Computed values

PBE0-D3(BJ) gives the gas-phase reaction Bi(NEt2)3 → Bi(NEt2)2 + NEt2 an initial-state Bi-N bond length for the ligand that is lost of 2.153 Å, a total bond order to the leaving ligand (Wiberg-Mayer analysis) of 0.81, a relaxed force constant (1/compliance constant) of the scissile bond of 195 N/m, a sum of Bader atomic charges over the leaving ligand in the reactant of -0.49 e and a ΔE_elec for dissociation into unrelaxed fragments of 209 kJ mol⁻¹.